Computed values

At the DFT-r2SCAN level, hexagonal ThCd3 [No. 194] shows a volume-normalized absorption cross section of a small nanosphere in water (400–700 nm) of 24 μm²/μm³ and a volume-normalized absorption cross section of a small nanosphere in water (700–1350 nm) of 4.2 μm²/μm³.
According to DFT-r2SCAN, orthorhombic FeRhIr4 [No. 47] has a volume-normalized absorption cross section of a small nanosphere in water (400–700 nm) of 7.4 μm²/μm³ and a volume-normalized absorption cross section of a small nanosphere in water (700–1350 nm) of 2.0 μm²/μm³.
At the DFT-r2SCAN level, tetragonal NbNi12Si3 [No. 123] shows a volume-normalized absorption cross section of a small nanosphere in water (400–700 nm) of 13 μm²/μm³ and a volume-normalized absorption cross section of a small nanosphere in water (700–1350 nm) of 2.6 μm²/μm³.
At the DFT-r2SCAN level, Mg2PdZn5 [I4/mmm] shows a volume-normalized absorption cross section of a small nanosphere in water (400–700 nm) of 11 μm²/μm³ and a volume-normalized absorption cross section of a small nanosphere in water (700–1350 nm) of 1.9 μm²/μm³.
According to r2SCAN+rVV10, rhombohedral HfTe2 [No. 166] has a volume-normalized absorption cross section of a small nanosphere in water (400–700 nm) of 20 μm²/μm³ and a volume-normalized absorption cross section of a small nanosphere in water (700–1350 nm) of 2.1 μm²/μm³.
According to DFT-r2SCAN, tetragonal Sc2MgTiC [No. 123] has a volume-normalized absorption cross section of a small nanosphere in water (400–700 nm) of 16 μm²/μm³ and a volume-normalized absorption cross section of a small nanosphere in water (700–1350 nm) of 6.2 μm²/μm³.
According to DFT-r2SCAN, hexagonal ZrNiZn [No. 189] has a volume-normalized absorption cross section of a small nanosphere in water (400–700 nm) of 13 μm²/μm³ and a volume-normalized absorption cross section of a small nanosphere in water (700–1350 nm) of 5.5 μm²/μm³.
According to DFT-r2SCAN, tetragonal Mg5Cu3 [No. 123] has a volume-normalized absorption cross section of a small nanosphere in water (400–700 nm) of 10 μm²/μm³ and a volume-normalized absorption cross section of a small nanosphere in water (700–1350 nm) of 3.0 μm²/μm³.
According to DFT-r2SCAN, monoclinic Hf2Zr2Ni2In5 [No. 10] has a volume-normalized absorption cross section of a small nanosphere in water (400–700 nm) of 13 μm²/μm³ and a volume-normalized absorption cross section of a small nanosphere in water (700–1350 nm) of 4.6 μm²/μm³.
According to DFT-r2SCAN, monoclinic Ba2AgAu6Sn [No. 12] has a volume-normalized absorption cross section of a small nanosphere in water (400–700 nm) of 28 μm²/μm³ and a volume-normalized absorption cross section of a small nanosphere in water (700–1350 nm) of 4.7 μm²/μm³.
According to DFT-r2SCAN, monoclinic Hf4CN2 [No. 12] has a volume-normalized absorption cross section of a small nanosphere in water (400–700 nm) of 17 μm²/μm³ and a volume-normalized absorption cross section of a small nanosphere in water (700–1350 nm) of 6.7 μm²/μm³.
At the DFT-r2SCAN level, ScHfAu2Ga2 [P-6m2] shows a volume-normalized absorption cross section of a small nanosphere in water (400–700 nm) of 14 μm²/μm³ and a volume-normalized absorption cross section of a small nanosphere in water (700–1350 nm) of 5.0 μm²/μm³.
According to DFT-r2SCAN, orthorhombic Ag3InGa2 [No. 59] has a volume-normalized absorption cross section of a small nanosphere in water (400–700 nm) of 9.2 μm²/μm³ and a volume-normalized absorption cross section of a small nanosphere in water (700–1350 nm) of 2.8 μm²/μm³.
According to DFT-r2SCAN, cubic SrCa12Ag6 [No. 204] has a volume-normalized absorption cross section of a small nanosphere in water (400–700 nm) of 61 μm²/μm³ and a volume-normalized absorption cross section of a small nanosphere in water (700–1350 nm) of 5.0 μm²/μm³.
At the DFT-r2SCAN level, orthorhombic TiPtCu [No. 63] shows a volume-normalized absorption cross section of a small nanosphere in water (400–700 nm) of 9.9 μm²/μm³ and a volume-normalized absorption cross section of a small nanosphere in water (700–1350 nm) of 4.6 μm²/μm³.
According to DFT-r2SCAN, orthorhombic Ca3Rh4Sb4 [No. 71] has a volume-normalized absorption cross section of a small nanosphere in water (400–700 nm) of 19 μm²/μm³ and a volume-normalized absorption cross section of a small nanosphere in water (700–1350 nm) of 7.5 μm²/μm³.
According to DFT-r2SCAN, tetragonal Zr3RuRh2 [No. 123] has a volume-normalized absorption cross section of a small nanosphere in water (400–700 nm) of 15 μm²/μm³ and a volume-normalized absorption cross section of a small nanosphere in water (700–1350 nm) of 6.6 μm²/μm³.
According to DFT-r2SCAN, Nb2CP MAX phase has a volume-normalized absorption cross section of a small nanosphere in water (400–700 nm) of 13 μm²/μm³ and a volume-normalized absorption cross section of a small nanosphere in water (700–1350 nm) of 5.3 μm²/μm³.
According to DFT-r2SCAN, V2CrMn [P4/mmm] has a volume-normalized absorption cross section of a small nanosphere in water (400–700 nm) of 7.5 μm²/μm³ and a volume-normalized absorption cross section of a small nanosphere in water (700–1350 nm) of 5.6 μm²/μm³.
According to DFT-r2SCAN, cubic KBaPb4 [No. 216] has a volume-normalized absorption cross section of a small nanosphere in water (400–700 nm) of 40 μm²/μm³ and a volume-normalized absorption cross section of a small nanosphere in water (700–1350 nm) of 2.5 μm²/μm³.
At the DFT-r2SCAN level, hexagonal Sc3Pd5In [No. 193] shows a volume-normalized absorption cross section of a small nanosphere in water (400–700 nm) of 20 μm²/μm³ and a volume-normalized absorption cross section of a small nanosphere in water (700–1350 nm) of 6.2 μm²/μm³.
At the DFT-r2SCAN level, trigonal HfTiSbP [No. 164] shows a volume-normalized absorption cross section of a small nanosphere in water (400–700 nm) of 12 μm²/μm³ and a volume-normalized absorption cross section of a small nanosphere in water (700–1350 nm) of 5.8 μm²/μm³.
At the DFT-r2SCAN level, Ag5Zn5Ga2 [C2/m] shows a volume-normalized absorption cross section of a small nanosphere in water (400–700 nm) of 10 μm²/μm³ and a volume-normalized absorption cross section of a small nanosphere in water (700–1350 nm) of 2.0 μm²/μm³.
According to DFT-r2SCAN, hexagonal Cu6AuGe [No. 187] has a volume-normalized absorption cross section of a small nanosphere in water (400–700 nm) of 18 μm²/μm³ and a volume-normalized absorption cross section of a small nanosphere in water (700–1350 nm) of 2.3 μm²/μm³.